monoclinic Ga₂O₃, W atom occupying a Ga lattice site, charge +2, spin 1/2, on the Ga site with 6 O at a mean 2.00 Å, about Cs symmetry, nucleus: Ga with 4 O at 1.82 to 1.89 Å, 3.38 Å from the atom with the most spin, mean of 2 alike by HSE06 (remark: the isotropic part lacks core polarization) -> principal ⁶⁹Ga hyperfine value (smallest in size) 73.7 MHz, principal ⁶⁹Ga hyperfine value (middle in size) 74.1 MHz, principal ⁶⁹Ga hyperfine value (largest in size) 84.5 MHz